[transition-state theory on rev-vdW-DF2//r2SCAN+rVV10 (no better than guessing on published processes)] bare Mo(110) vs. hydroxylated m-ZrO2(-111), σ(μ-OH) = 4.5 nm⁻², initial uptake of MoCl5 after the inhibitor pyridine (100 Pa; a layer with a one-molecule gap in each cell wherever it stays), P_prec = 10 Pa (remark: this method missed its lab check on sticking probabilities; first steps on ideal surfaces, not a film's selectivity; this approach missed its lab check on selectivity; uptake on Mo(110) may be too high; uptake on ZrO2 may be too high): log10 of the ratio of the uptake rate on Mo(110) to that on ZrO2 at 250 °C = 0.0, log10 of the ratio of the uptake rate on Mo(110) to that on ZrO2 at 400 °C = -0.2